Computed values

Compound & Symmetry & Functional & Volume [Å³ per atom] \\
\hline
Zn2BeO3 & Imm2 & optB86b-vdW & 10 \\